Simulation summary

At the PBEsol level, the (010) facet of sodium nickel oxide NaNiO2 in Pmmn (9.0 Å thin film) shows a γ_surf of 0.17 J/m^2.

At the r²SCAN+rVV10 level, Ta substituting for W (next to 2 Ge and 8 Si) in WMoGeSi3 in P4/mmm (1 in 8) shows an energy of substitution of -0.37 eV.

According to PBEsol, Cs2Pd2CoS4 in Fmmm has a calculated E_gap (HOMO-LUMO) of 0.000 eV.

At the PET-MAD-S 1.6+D3(BJ) (machine-learned potential) level, Pb4AsI5 in C2/m shows a V/N of 38.6 A^3/atom.

At the HSE06 level, a neutral gallium monovacancy (V_Ga) in magnesium cobalt gallium carbide MgCo6GaC2 in Fm-3m (40-atom supercell, referenced to the pure elements) (remark: doubtful: it includes the strain energy of another functional's geometry) shows an E_form of 2.71 eV.

According to r2SCAN, a sheet of PbSnS2 in P21/c (3 layers) has an EA of 3.01 eV.

At the r2SCAN level, a (010)-oriented slab of TiV6Mo5 intermetallic (roughly 13 Å in thickness, a {110} face of the cubic parent, outermost vanadium substituted with tantalum) shows a work function Φ of 4.92 eV.

According to PBEsol, Sn substituting for Ga (9-fold site) in Gd4PdGa12 in Im-3m (1 in 24) (remark: doubtful) has a spin polarization near EF of -39.50 % and a M_tot per cell of 55.21 Bohr magnetons.

At the r²SCAN+SOC level, the (100) facet of Ti2Bi intermetallic in I4/mmm (10.2 Å thin film) shows a γ_surf of 1.38 J/m^2.

According to r2SCAN, substitutional manganese on the titanium site (Mn_Ti) in titanium silicide TiSi2 in P3212 (site fraction 1/9) has a lattice parameter along the a axis of 4.664 Å, a unit-cell parameter c of 6.505 Å, a mean dopant–neighbour distance over the 10 closest atoms of 2.598 Å and a relative change in volume per atom of -2.465 %.

At the HSE06 level, CoPd intermetallic in R-3m shows a calculated bandgap of 0.00 eV. When Pd0.5Co0.5 (alloy) is measured, the band gap is 0 eV (metallic, no gap).

According to r2SCAN, Nb substituting for Ti in TiAl3 in C2/m (1 in 9) has an energy of substitution of 0.15 eV.

According to r2SCAN, the (100) facet of iridium copper boride IrCuB in Fdd2 (8.6 Å thin film) has a γ_surf of 2.14 J/m^2.

According to r2SCAN, the (0001) facet of La8Ir3 intermetallic in R-3 (8.1 Å thin film) has a ⟨dNN⟩ of 2.954 Å, a z_max − z_min of the slab's atomic positions of 6.934 Å and a minimum distance between any two atoms of 2.838 Å.

According to PET-OMat-S (machine-learned potential), IrNi5Zn6 intermetallic in Cmmm (remark: without LO-TO splitting) has a highest phonon wavenumber at q = 0 (without LO–TO splitting) of 262 cm-1.

At the r2SCAN level, substitutional bromine on the selenium site (Br_Se) in rock-salt PbSe (site fraction 1/16) shows an energy of substitution of 0.15 eV.

At the LDA level, substitutional chlorine on the selenium site (Cl_Se) in scandium selenide Sc2Se in P63/mmc (site fraction 1/8) shows an energy of substitution of -0.25 eV.

According to r2SCAN, TiNi2Al3 intermetallic in P4/mmm has an electronic DOS in a window of about ±0.4 eV centered on the Fermi energy of 0.524 states/eV per atom.

At the PBEsol level, Mg3PdZn intermetallic in C2/m (remark: without LO-TO splitting) shows a highest phonon wavenumber at q = 0 (without LO–TO splitting) of 328 cm-1.

According to SevenNet-l3i5 (machine-learned potential), IrCo intermetallic in R3m (remark: not the ground state) has a Hill shear modulus of 125.3 GPa, a VRH Young's modulus of 328.1 GPa, an elastic stiffness c11 of 536.0 GPa, an elastic stiffness c12 of 238.8 GPa, an elastic stiffness c13 of 141.3 GPa and an elastic stiffness c33 of 481.3 GPa.

According to HSE06, the (100) facet of hafnium iron phosphide HfFeP in Pnma (15.5 Å thin film) has a work function Φ of 4.85 eV.

At the r²SCAN+D3(BJ) level, the (110) surface of Cu4As in I4/m (12.3 Å film) shows an electronic DOS in a window of about ±0.2 eV centered on the Fermi energy of 0.248 states/eV per atom.

According to BEEF-vdW, the (110) facet of strontium platinum oxide SrPtO3 in Cmcm (9.2 Å thin film) (remark: doubtful: the gap is so narrow that the bands may be crossed or inverted) has a calculated minimum direct band gap of 0.240 eV.

According to HSE06, substitutional bismuth on the sulfur site (Bi_S) in kesterite Cu2ZnSnS4 (site fraction 1/16) has a calculated max. energy gap near EF of 0.249 eV and a calculated E_gap (HOMO-LUMO) of 0.000 eV.